## gas-phase dissociation ZnEt(NH2) → Zn(NH2) + C2H5
CCSD(T)//ωB97X-D3(BJ) results
remark: not checked against measurements
bond dissociation energy at 0 K: 3.14 eV

## the reaction SiH4* → SiH3* + H* on Mo(110) precovered with 2.9 (CH3)3CN per nm², 1.75 nm² cell
r2SCAN+rVV10//rev-vdW-DF2 results
remark: the same calculation in rev-vdW-DF2 missed its lab check on clean surfaces' barriers; an adsorbed state may be short-lived
reverse activation barrier from the separately adsorbed products: 0.64 eV

## hexagonal ZnHf5Sb3 (P6_3/mcm, No. 193), cell and coordinates from the r²SCAN meta-GGA
LAK results
ballistic conductance per area (across the (0001) plane): 0.284 ×10¹⁵ S/m²
ballistic conductance per area (across the (10-10) plane): 0.269 ×10¹⁵ S/m²
ballistic conductance per area (across the (11-20) plane): 0.271 ×10¹⁵ S/m²
ballistic conductance per area (across the (10-11) plane): 0.293 ×10¹⁵ S/m²

## gas-phase reaction Cu(hfac)(vtms) → Cu(hfac) + vtms, hfac: hexafluoroacetylacetonate, vtms: vinyltrimethylsilane, SiC5H12
rev-vdW-DF2//PBE0-D3(BJ) results
remark: not checked against measurements
reaction enthalpy at 298 K: 189.6 kJ/mol

## unmodified tungsten (110), ordered monolayer of the carboxylic acid C7H6O2 (R-COOH → RCOO* + ½ H2, R = phenyl), 3.54 molecules per square nanometre, with 1 in the computational cell
rev-vdW-DF2 results
remark: this kind of calculation missed its lab check; such changes were mostly too negative; a carboxylate has bent over, and binds through its carbon too
change in work function on coating: -0.67 eV

## Pca2₁ Hf0.5Zr0.5O2 with 6.25% Sc on cation sites, compensated by vacancies on 1.56% of O sites, coherently strained (111) film, +2% biaxial, disorder represented by one Hf15Zr15Sc2O63 quasirandom cell, single ferroelectric domain, 1-axis long, 3-axis parallel to the fluorite-referenced polarization
r2SCAN+rVV10 results
remark: not checked against measurements
elastic constant C44: 78 GPa
elastic constant C55: 65 GPa
elastic constant C66: 103 GPa

## gas-phase dissociative electron attachment e⁻ + RhCp(CO)(CNMe) → RhCp(CO) + CNMe⁻ (as loosely held pieces), CNMe: methyl isocyanide
r2SCAN-D4//ωB97X-D3(BJ) results
remark: not checked against measurements; a ground state's spin is unsure
thermochemical threshold energy at 0 K: 2.69 eV

## gas-phase formation of Nb(SiH3)I4 and HI from NbI5 and SiH4 by silylation
ωB97M-V//ωB97X-D3(BJ) results
Eckart tunneling factor at the highest transition state (100 °C): 1
Eckart tunneling factor at the highest transition state (200 °C): 1
Eckart tunneling factor at the highest transition state (300 °C): 1
Eckart tunneling factor at the highest transition state (400 °C): 1

## [Fe(C5H7O2)(H2O)4]+ in water, octahedral, quintet, ligand bound by 2 carbonyl O; ligand, in any protonation state: acetylacetonate
ωB97M-V/SMD//B3LYP-D4 with no outer waters results
intrinsic atomic orbital charge on Fe: 1.42 e
intrinsic atomic orbital charge on the acetylacetonate ligand: -0.74 e
mean intrinsic atomic orbital charge per water ligand: 0.08 e
intrinsic atomic orbital charge on the most positive H: 0.432 e
spin population on Fe: 3.77

## cubic AlRu (Pm-3m, No. 221), substitutional indium on the ruthenium site (In_Ru)
LAK + defect scattering theory results
remark: not checked against measurements
residual resistivity in the dilute limit: 6.13 μΩ cm per at.%

## SiO2 glass with six Si atoms per OH group (represented by Si36O75H6), reaction Si-OH + H2O → Si-OH + H2O of one molecule with one Si-OH bond, at one 1.62 Å bond picked for a low transition state, with the attacked Si bonded to 4 O, and the leaving O to 1 H and 1 Si at an angle of 114° to the bond, in the product
r2SCAN+rVV10 results
remark: the glass is a bond-switching model
Bader charge of the attacked Si: 3.25 e
Bader charge of the molecule's O: -1.47 e

## the reaction Mo((CH3)3CN)(NH)* → Mo(NH)* + (CH3)3CN* on Mo/N-terminated β-Mo2N(001)
harmonic transition-state theory on RPBE//rev-vdW-DF2 results
remark: the program warned about an electronic state; only an estimate, as no saddle converged
log10 of the forward rate constant in s⁻¹ (200 °C): -4.5
log10 of the forward rate constant in s⁻¹ (300 °C): -1.5
log10 of the forward rate constant in s⁻¹ (400 °C): 0.6
log10 of the backward rate constant in s⁻¹ (300 °C, per site at unit coverages): 9.8

## α-cristobalite SiO2(101) with 4.9 single silanols per nm², reaction O-Hf(NEtMe)3* + HCOOH → O-Hf(NEtMe)2(O2CH)* + HNEtMe (co-reactant's ligand exchange; following O-H* + Hf(NEtMe)4 → O-Hf(NEtMe)3* + HNEtMe; the grafted Hf is bonded to one O and one OH of the surface), 1.63 nm² cell
r2SCAN+rVV10 results
zero-point correction to the adsorption energy before reaction: 0.07 eV

## Σ17(530)[001] STGB in fcc Cu
PBEsol + Landauer transport results
remark: the same calculation in r2SCAN missed its lab check
specific resistance: 0.135 fΩ m²
mean electron reflection probability: 13.6 %
Landauer conductance per area: 1.006 ×10¹⁵ S/m²

## the gas-phase reaction LaCp2(SiH3) → LaCp2 + SiH3
a collision-limit estimate on ωB97M-V//PBE0-D3(BJ) results
remark: not checked against measurements
log10 of an upper bound on the high-pressure rate constant in s⁻¹ (200 °C): -12.0
log10 of an upper bound on the high-pressure rate constant in s⁻¹ (300 °C): -6.9
log10 of an upper bound on the high-pressure rate constant in s⁻¹ (400 °C): -3.4

## CH3C(O)CHCHCHCH adsorbed on Rh(211)
optB88-vdW//rev-vdW-DF2 results
remark: the same calculation in rev-vdW-DF2 missed its lab check
formation energy (against CH4(g), H2O(g) and H2(g)): 4.54 eV

## gas-phase reaction RuBr3 + SiH4 → RuHBr2 + SiH3Br
transition-state theory on PBE0-D3(BJ) results
remark: not checked against measurements; oxidative addition wasn't searched
log10 of the rate per molecule in s⁻¹ under 100 Pa of the co-reactant (200 °C): 3.6
log10 of the rate per molecule in s⁻¹ under 100 Pa of the co-reactant (300 °C): 3.5
log10 of the rate per molecule in s⁻¹ under 100 Pa of the co-reactant (400 °C): 3.4

## gaseous PH2(NHtBu), name: (tert-butylamino)phosphine
binary-encounter-Bethe (BEB) theory on Hartree-Fock orbitals with an ωB97M-V threshold results
remark: not checked against measurements
total electron-impact ionization cross section at 10 eV: 0.247 Å²
total electron-impact ionization cross section at 12 eV: 0.906 Å²
total electron-impact ionization cross section at 15 eV: 2.31 Å²
total electron-impact ionization cross section at 20 eV: 5.98 Å²
total electron-impact ionization cross section at 30 eV: 11.5 Å²
total electron-impact ionization cross section at 50 eV: 16.0 Å²

## bare Cu(111) vs. a-SiO2 (4.1 OH/nm²), initial uptake of methoxo(methyl)bis(methylcyclopentadienyl)hafnium after the inhibitor pyridine (100 Pa; a full layer wherever it stays), precursor gas at 10 Pa
transition-state theory on rev-vdW-DF2//r2SCAN+rVV10 (no better than guessing on published processes) results
remark: this method missed its lab check on sticking probabilities; first steps on ideal surfaces, not a film's selectivity; one patch of a glass that a learned potential made; the limits are for a further step that takes 1 s or no time; the reference surface relaxed to a lower form; the slab has a lower form; this approach missed its lab check on selectivity; uptake on Cu(111) may be too low
lower limit of log10 of the uptake rate on Cu(111) over that on SiO2 (150 °C): -11.7
lower limit of log10 of the uptake rate on Cu(111) over that on SiO2 (250 °C): -10.0
lower limit of log10 of the uptake rate on Cu(111) over that on SiO2 (350 °C): -8.3
upper limit of log10 of the uptake rate on Cu(111) over that on SiO2 (150 °C): -3.4
upper limit of log10 of the uptake rate on Cu(111) over that on SiO2 (250 °C): -3.3
upper limit of log10 of the uptake rate on Cu(111) over that on SiO2 (350 °C): -2.7

## H-terminated Si(001)-(2×1) under −1.5% in-plane strain, reaction C (second layer) + Si (top layer) → C (top layer) + Si (second layer) (direct exchange between the top two layers; the two bonded atoms swap places directly, with no adatom or vacancy to help), lateral cell area of 2.29 nm²
r2SCAN+rVV10 results
zero-point correction to the reaction energy: 0.08 eV

## hydroxylated wurtzite ZnO(0001) (5.6 bridging OH/nm²), surface O atom (bonded to 2 H and Zn; donating 2 H bonds to O; 0.6 Å above the adsorbate-free surface's top heavy atom) beside reacted acetylacetone (enol) (split into C5H7O2 (on Zn) and H (on O)), adsorbate coverage of 0.92 per nm²
r2SCAN ΔSCF on r2SCAN+rVV10 geometries results
remark: the slab has an unscreened polarization field; other products may be lower
final-state (screening) part of the O 1s shift (relative to the substrate's own line): 1.80 eV

## HN(CH3)2* on Ru(0001)
RPBE//rev-vdW-DF2 results
remark: the same calculation in rev-vdW-DF2 missed its lab check
adsorption energy (negative if bound): -0.43 eV
formation energy (against CH4(g), NH3(g) and H2(g)): 1.76 eV

## wurtzite Al0.67Sc0.33N with Y on 8.33% of the cation sites, (0001) film at +1% biaxial strain, one quasi-random Al28Sc16Y4N48 cell
r2SCAN results
remark: the same calculation in HSE06 missed its lab check
calculated band gap (counting any defect levels): 3.44 eV

## electron-capture-induced dissociation of vapor-phase Co(O2CH) into O2CH and Co⁻
CCSD(T)//ωB97X-D3(BJ) results
remark: not checked against measurements
thermochemical threshold energy at 0 K: 3.23 eV